Calculated properties

| Compound | Symmetry | Case | Functional | Remark | Result |
|---|---|---|---|---|---|
| Al2O3/GaN(0001) interface | - | Ga atom (bonded to 1 H at 1.77 Å, 3 N at 1.98 to 2.09 Å and 1 O at 2.04 Å; bonded to the added H; 0.7 Å into the GaN from the interface at the Ga face (0001) of GaN) at interstitial H (charge -1; 0.1 Å into the amorphous Al2O3 from the interface at the Ga face (0001) of GaN) in a stack | HSE | one small model of the interface; the glass has partly ordered | intrinsic-atomic-orbital (IAO) charge of Ga (ground state) 0.86 e |
| zinc blende SiGe | - | V_{Si}–Sn_{Ge} center, an ordered alloy, charge -1, spin 1/2, about Cs symmetry, nucleus: Si with 3 Ge at 2.39 to 2.45 Å and 1 Sn at 2.73 Å, 4.25 Å from the atom with the most spin | PBEsol on HSE06 geometries | sensitive to the k-mesh | net spin on the atom (in its Voronoi cell) -0.006 electrons |
| reaction Ru(cymene)(tmm)* → Ru(cyclo[C(CH(CH3)2)CHCHC(CH2)CHCH])(tmm)* + H* on Ru(0001) precovered with 3.8 NH per nm² | - | 1.59 nm² cell, cymene: p-cymene, tmm: trimethylenemethane | harmonic transition-state theory on optB88-vdW//rev-vdW-DF2 | the same calculation in rev-vdW-DF2 missed its lab check on clean surfaces' barriers; may be too fast, as any rise to the separated fragments isn't counted | log10 of the forward rate constant in s⁻¹ (200 °C) 10.7; log10 of the forward rate constant in s⁻¹ (300 °C) 11.2; log10 of the forward rate constant in s⁻¹ (400 °C) 11.5 |
| Rh(100) surface reaction Rh(cod)* + O* → Rh(cyclo[CH2CH2CHCHCH2CHCHCH])* + OH* | - | cod: 1,5-cyclooctadiene | harmonic transition-state theory on r²SCAN+rVV10//rev-vdW-DF2 | the same calculation in rev-vdW-DF2 missed its lab check on barriers | log10 of the forward rate constant in s⁻¹ (200 °C, per site at unit coverages) 1.5; log10 of the forward rate constant in s⁻¹ (300 °C, per site at unit coverages) 3.5; log10 of the forward rate constant in s⁻¹ (400 °C, per site at unit coverages) 4.8; log10 of the backward rate constant in s⁻¹ (300 °C, per site at unit coverages) 2.4 |
| alpha-Al2O3 | R-3c | Ca on Al's site next to a vacancy of O, charge +2, spin 1/2, about C1 symmetry, nucleus: Al with 6 O at 1.83 to 1.97 Å, 1.89 Å from the atom with the most spin | r²SCAN on HSE06 geometries | the isotropic part lacks core polarization | isotropic ²⁷Al hyperfine coupling a -20.8 MHz; axial ²⁷Al hyperfine coupling b (A∥ = a + 2b) 0.76 MHz |
| amorphous InGaZnO4 of low density (4.75 g/cm³) | - | O atom (neighbours Ga at 1.84 Å (which has 3 O), Ga at 1.88 Å (4 O), Zn at 2.17 Å (5 O); 2.23 Å from the defect) at an O vacancy with one H 3.6 Å away (charge 0; as H on metal; the missing O was bonded to 1 In, 2 Ga and 1 Zn; the metals nearest to the vacant site are Ga at 1.8 Å, Zn at 2.7 Å, Ga at 3.0 Å, Ga at 3.4 Å and Ga at 3.7 Å) | LAK on r²SCAN geometries | not checked against measurements; a learned potential made the glass; this form is never the stable one in HSE06 | isotropic ¹⁷O hyperfine coupling -97.0 MHz; principal ¹⁷O hyperfine value (smallest in size) -79.0 MHz; principal ¹⁷O hyperfine value (middle in size) -80.0 MHz; principal ¹⁷O hyperfine value (largest in size) -131 MHz |
| Na atom occupying an Zr site in amorphous Ru50Zr50 | - | mean of the per-site values | r²SCAN | not checked against measurements; a learned potential made the glass; only 1 site gave a value; sites were chosen for an easy hop of the host's atom | binding energy to a neighbouring Zr vacancy (positive if they attract) 0.30 eV |
| thermal Ir ALD on Ir(111) (Ir(Me-amd)(CO)2 + H2O) | - | doses: 10 Pa for 2 s then 100 Pa for 10 s, with 5 s purges, Me-amd: N,N'-dimethylacetamidinate | a mean-field microkinetic model on optB88-vdW//rev-vdW-DF2 (worse than guessing on published processes) | this model missed its lab check; the model has no sink for the precursor's carbon, so any that stays limits growth; self-limited growth, with solid C favoured; growth that counts as self-limited may still rise with the dose | net Ir growth per cycle (200 °C) 1.2 atoms/nm² |
| borosilicate glass with an atomic ratio B:Si = 4:15 (modeled as Si30B8O72) | - | one He atom, min.-energy site, 1 cell, d(center–nearest atom) = 3.21 Å in pristine glass, min. contact d(He···O) = 3.21 Å | PBE0-D3(BJ) on r²SCAN+rVV10 geometries | not checked against measurements; the glass is a bond-switching model | solution energy (from the free gas, negative if bound) -0.05 eV |
| otherwise H-passivated (11-20) surface of 4H-SiC | - | band of the bend of SiH bonded to three C (6 modes per cell) beside the reacting site before the step SiH4(g) → SiH3* + H* (at two bonded surface atoms (bare Si and bare C)), cell covering 1.1 square nanometres | rev-vdW-DF2 | not checked against measurements; less sure, as it couples to atoms that were held | infrared intensity (per cell, field normal to the surface) 15 km/mol |
| hydroxylated rutile-phase SnO2(110) with 4.7 on-top OH and 4.7 bridging OH per square nanometre | - | C atom (in C2H5Zn; bonded to 3 H and C) of the adsorbed product of the step O-H* + ZnEt2 → O-ZnEt* + C2H6, θ = 0.78 nm⁻² | r²SCAN ΔSCF on r²SCAN+rVV10 geometries | its lab check passed, but had no case like this; the product may have lower forms | core-level C 1s binding energy (from the vacuum level of the adsorbate-free surface, calibrated to one measured line) 289.46 eV |
| Q³ α-cristobalite SiO2(101) surface (4.9 SiOH nm⁻²) | - | band of the bend of OH bonded to Si (mixed with the motion of the slab's own bonds; the lower in wavenumber of 2 such; one mode per cell) at the reacting site after the step O-HfCl3* + MeNH2 → O-HfCl2(NHMe)* + HCl (earlier: HfCl4 binds at O-H and loses Cl as HCl), cell covering 1.6 square nanometres | GGA-PBEsol | not checked against measurements; another conformer than in r2SCAN+rVV10; the product may have lower forms; less sure, as it couples to atoms that were held; rough, from few k-points | infrared intensity (per cell, summed over both in-plane directions) 5.0 km/mol |
| w-aluminum nitride | - | N_{i}–Zr_{Al} center, charge 0, atom: Al with 5 N at 1.90 to 1.93 Å, 1.9 Å from the defect | PBEsol ΔSCF on r²SCAN geometries | such values missed their lab check, which had only other elements | core-level Al 2p binding-energy shift (relative to the perfect crystal) -0.18 eV |
| carbon | Fd-3m, No. 227 | V_{C}–Ge_{C} center, charge -1, spin 1/2, about C2h symmetry, nucleus: Ge with 6 C at 2.00 to 2.02 Å, part of the defect, 2.02 Å from the atom with the most spin | DD-PBE0 on HSE06 geometries | the isotropic part lacks core polarization | isotropic ⁷³Ge hyperfine coupling a 43.2 MHz; axial ⁷³Ge hyperfine coupling b (A∥ = a + 2b) -0.84 MHz |
| Ge | Fd-3m | Pd on Ge's site at the Lomer edge dislocation, Burgers vector 1/2⟨110⟩, line along ⟨110⟩, glide plane (001), core structure: 5/7 ring, one defect per 16.1 Å of line | HSE06 on r²SCAN geometries | not checked against measurements; an electronic state is unsure; the crystal between the cell's cores is strongly sheared | most stable charge state (at the core, Fermi level 12% of the way up the gap) 0.00 e; most stable charge state (in the bulk, Fermi level 12% of the way up the gap) 0.00 e; transition level above the bulk valence band (+1/0, in the bulk) 0.07 eV; transition level above the bulk valence band (0/-1, in the bulk) 0.44 eV; transition level above the bulk valence band (-1/-2, in the bulk) 0.65 eV |
| Co | P63/mmc | randomly placed interstitial B atoms, 6.2 per 100 lattice sites, begun with parallel moments, atoms at rest, averaged over directions | r²SCAN + Kubo-Greenwood on PBEsol geometries | not checked against measurements; functionals differ widely on it; many defects may have changed form on relaxing; not fully relaxed; this functional tends to overestimate metals' moments | residual resistivity of one spin channel alone (spin parallel to the starting moments) 46 μΩ cm; residual resistivity of one spin channel alone (spin antiparallel to the starting moments) 140 μΩ cm |